Simulation summary

1. HfZr2Nb6Mo3 [Cmmm]: MACE-MPA-0 (machine-learned potential) formation energy -0.01 eV per atom
2. TaNbPd [P4/nmm]: SG4 formation energy -0.27 eV per atom
3. Y3NiAg2 [P4/mmm]: MACE-MPA-0 (machine-learned potential) formation energy -0.35 eV per atom
4. LaScC [Pmmn]: HSE06 hybrid DFT (remark: doubtful: it includes the strain energy of another functional's geometry) formation energy -0.40 eV per atom
5. Sc2AuAg [P4/mmm]: DFT-LDA (remark: doubtful: it includes the strain energy of another functional's geometry) formation energy -0.58 eV per atom
6. Hf2WSb [P4/mmm]: TPSS formation energy -0.22 eV per atom
7. CsNaS [R-3m]: SCAN (remark: doubtful: it includes the strain energy of another functional's geometry) formation energy -1.17 eV per atom
8. ordered InSb0.5As0.5 [P-4m2]: DFT-LDA formation energy -0.12 eV per atom
9. Sn3S [R-3c]: r2SCAN meta-GGA formation energy 0.10 eV per atom
10. HfZr3Cu2 [P4mm]: rev-vdW-DF2 (remark: doubtful: it includes the strain energy of another functional's geometry) formation energy -0.17 eV per atom
11. Ga5Al3Sb7As [Pm]: PET-OMAD-S (machine-learned potential) formation energy -0.13 eV per atom
12. Mg2Zn2S3Te [P3m1]: PET-OMAD-S (machine-learned potential) formation energy -0.90 eV per atom
13. SnPb3Ge8 [Cm]: r2SCAN meta-GGA formation energy 0.15 eV per atom
14. SnPt2S2Te3Se [Cm]: r2SCAN+D3(BJ) formation energy -0.43 eV per atom
15. ordered ZnTe0.75Se0.25 [Cm]: HSE06 hybrid DFT formation energy -0.55 eV per atom
16. Li2BaSrAs2 [P-3m1]: rSCAN (remark: doubtful: it includes the strain energy of another functional's geometry) formation energy -1.17 eV per atom